Computed values

Task: estimate the PET-MAD-S 1.6 (machine-learned potential) result for Hg₅SnSe₄Te₂ [Pmm2, No. 25].
Answer: lowest optical phonon at the zone centre (negative if imaginary) -142.9 cm⁻¹

Q: What does MACE-MPA-0 (machine-learned potential) give for Mn₂Pt₃Ni₅ [P4/mmm, No. 123] (remark: without LO-TO splitting)?
A: The highest zone-center phonon frequency is 237 cm⁻¹.

Q: What does r²SCAN+SOC give for Y₄SnSbS₂ [P2/m, No. 10] (-2.4% biaxial strain parallel to (010), zero out-of-plane strain)?
A: The theoretical band gap is 0.00 eV.

Task: estimate the DFT-PBEsol result for Fe₅Ga₂Si [I4/mmm, No. 139] (-1.5% biaxial strain parallel to (001)).
Answer: energy relative to the unstrained cell 5.548 meV/atom and mean in-plane stress, positive in tension -5.265 GPa

Task: estimate the DFT-HSE06 result for Mo₃Pt₄Co [Cmm2, No. 35].
Answer: formation energy -0.05 eV per atom

Q: What does DFT-r2SCAN give for CoPd₂ [Cmcm, No. 63] (parallel spin configuration)?
A: The density of states within about 0.4 eV of the Fermi level is 0.861 states/eV per atom, the spin polarisation near the Fermi level is -65.86 % and the largest spin moment on one atom is 2.239 μB.

Q: What does DFT-HSE06 give for PbHf₂ZrO₇ [P2₁/m, No. 11]?
A: The volume is 14.5 Å³ per atom.

Q: What does RPA@PBEsol give for Ti₂CoAu [P4/mmm, No. 123] (remark: doubtful: it includes the strain energy of another functional's geometry)?
A: The formation energy is -0.34 eV per atom.

Task: estimate the optB88-vdW result for NiSnCl6 [R-3].
Answer: net magnetic moment 0.25 μB per atom

Task: estimate the DSH result for HgS [Pnma, No. 62].
Answer: theoretical smallest direct gap 3.225 eV
Experimentally, HgS (cinnabar (alpha), P3121) has a band gap of 2.1 eV (direct).

Q: What does optPBE-vdW give for C₁₁H₂₀N₂O₃ [P1, No. 1] (remark: doubtful: it includes the strain energy of another functional's geometry)?
A: The formation energy is -0.33 eV per atom.

Q: What does OFR2 give for CuAl₆ [I4/mmm, No. 139] (-2.25% biaxial strain parallel to (001))?
A: The density of states within about 0.2 eV of the Fermi level is 0.359 states/eV per atom.

Task: estimate the DFT-r2SCAN result for Ag3BiSe4 [Pmm2].
Answer: density of states within about 0.4 eV of the Fermi level 0.661 states/eV per atom and energy relative to the I-42m order 41.39 meV/atom

Task: estimate the MACE-MPA-0 (machine-learned potential) result for HgIn₄P₄Te [R3m, No. 160] (remark: without LO-TO splitting).
Answer: highest zone-center phonon frequency 322 cm⁻¹

Q: What does TM give for KRhF₆ [R-3, No. 148]?
A: The net magnetic moment is 0.25 μB per atom.

Q: What does MACE-MPA-0 (machine-learned potential) give for Co₂PtNi₉ [P4/mmm, No. 123]?
A: The elastic constant C44 is 134.1 GPa, the Poisson's ratio (Hill average) is 0.300, the longitudinal speed of sound in a polycrystal is 5.928 km/s, the transverse speed of sound in a polycrystal is 3.170 km/s and the elastic Debye temperature is 468.4 K.

Q: What does MACE-MPA-0+D3(BJ) (machine-learned potential) give for NaMgSbCl₆ [P312, No. 149]?
A: The formation energy is -1.62 eV per atom.

Q: What does optB86b-vdW give for AgSnGaF₆ [P3, No. 143]?
A: The theoretical smallest direct gap is 3.745 eV.

Task: estimate the HSE06+D3(BJ) result for C₄Te₆ [P2₁/c, No. 14] (external pressure of 2 GPa).
Answer: theoretical smallest direct gap 0.591 eV

Q: What does MACE-MPA-0 (machine-learned potential) give for In₅GaSb₆ [C222, No. 21] (+2% biaxial strain parallel to (010))?
A: The energy relative to the unstrained cell is 4.025 meV/atom and the mean in-plane stress, positive in tension is 0.910 GPa.

Task: estimate the SevenNet-l3i5 (machine-learned potential) result for CaLa₃Ni₂Si₂ [P1, No. 1] (remark: doubtful: it relaxed to a cell whose proportions differ from the given one's by over 8%).
Answer: volume 23.8 Å³ per atom

Task: estimate the MACE-MPA-0 (machine-learned potential) result for La₁₈Ir₃CoNi₂ [P-1, No. 2] (external pressure of 6 GPa).
Answer: volume 27.6 Å³ per atom

Task: estimate the MACE-MPA-0 (machine-learned potential) result for Gd₄BiSbS₄ [P4/mmm, No. 123].
Answer: volume 27.7 Å³ per atom

Q: What does rev-vdW-DF2 give for In₇GaSe₄S₄ [P3m1, No. 156]?
A: The mean electron effective mass is 0.11 electron masses.